r2SCAN run on orthorhombic GaCu2YCa (Imm2) finished: ΔEf = -0.36 eV atom⁻¹